[DFT-LDA] monoclinic P21/c ZrO2 co-doped with Al (6.25%) and Ta (6.25%) on the cation sublattice, no applied stress, one SQS realization with cell contents Zr28Al2Ta2O64 (remark: not checked against measurements): mean optical permittivity = 5.26
[r2SCAN meta-GGA] amorphous InGaZnO_x (In/Ga/Zn molar ratio 1/2/1), Zn atom (bonded to 4 O; 3.71 Å from the defect) at interstitial H (charge -1; as a hydroxyl; nearest metals Ga at 2.5 Å, Ga at 2.6 Å, Ga at 2.9 Å, Ga at 3.0 Å and Zn at 3.2 Å) (remark: such values missed their lab check; a learned potential made the glass; metals trap two of the electrons, and in HSE06 such forms are almost never as stable as charge +1): quadrupole coupling C_Q of ⁶⁷Zn = 16.4 MHz, field-gradient asymmetry η = 0.68
[rev-vdW-DF2] reaction Ru(CH2CHCHCH2)(PhEt)(g) + 8 CH3OH(g) → Ru(s) + 8 CO(g) + 12 CH4(g), PhEt: ethylbenzene (remark: this method missed its lab check, putting depositions too far uphill): electronic reaction energy = -0.46 eV, reaction free energy with each gas at 1 bar (200 °C) = -8.97 eV, reaction free energy with each gas at 1 bar (300 °C) = -10.49 eV, reaction free energy with each gas at 1 bar (400 °C) = -11.99 eV
[ωB97X-D3(BJ)] gaseous Ti(NMe2)(OH), name: (dimethylamido)(hydroxo)titanium: Hirshfeld charge on the Ti atom = 0.42 e, Hirshfeld charge on the dimethylamido ligand = -0.17 e, Hirshfeld charge on the hydroxo ligand = -0.25 e, Hirshfeld spin population on the Ti atom = 1.91, Hirshfeld spin population on the dimethylamido ligand = 0.06, Hirshfeld spin population on the hydroxo ligand = 0.02